A Ge$_{\mathrm{Ga}}$ center (site 3 of 3) in Ga$_4$ZnCu$_3$Ca$_2$ (P$\bar{4}$m2, tetragonal) (1 in every 16 substituted) was studied in optB88-vdW (remark: doubtful: it includes the strain energy of another functional's geometry), where its energy of substitution equals -0.1 eV.
In$_3$AsSSe$_2$ (Pmn2$_1$, orthorhombic) was studied in SevenNet-l3i5 (machine-learned potential), where its compression modulus equals 25 GPa.
Within r2SCAN+D3(BJ)-ATM, Ba4Pd4Li3AgZn4 (R3m) is found to have a heat of formation of -0.4 eV/atom.
Within rev-vdW-DF2, a Pb$_{\mathrm{Al}}$ center (next to 8 Al, 2 Mo and 2 Nb) in Al$_9$MoNbTa (Fmm2, orthorhombic) (1 in every 27 substituted) is found to have an electronic DOS in a window of about ±0.4 eV centered on the Fermi energy of 0.366 states/eV per atom.
Within r²SCAN, the (10$\bar{1}$0) surface of In$_3$Cu$_2$RhMg$_3$ (P$\bar{6}$2m, hexagonal) (19.7 Å thick film) is found to have an electron work function of 4.1 eV.
Within vdW-DF2, Ti2InAl (P4/mmm) is found to have an electronic DOS in a window of about ±0.4 eV centered on the Fermi energy of 0.882 states/eV per atom.
Ca$_2$RaAs$_2$ (P$\bar{3}$m1, trigonal) was studied in MS0, where its calculated direct gap E$_g$,dir equals 1.928 eV.
A Ga$_{\mathrm{Si}}$ center in SnMgSi$_2$O$_7$ (C2, monoclinic) (1 in every 6 substituted) was studied in MACE-MPA-0+D3(BJ) (machine-learned potential), where its energy of substitution equals 4.3 eV.